Task: estimate the hybrid DFT (HSE06) result for the (11-20) surface plane of CaBSi (#187) (film thickness 10.6 Å) (remark: doubtful: it includes the strain energy of another functional's geometry).
Answer: γ_surf 1.6 J/m2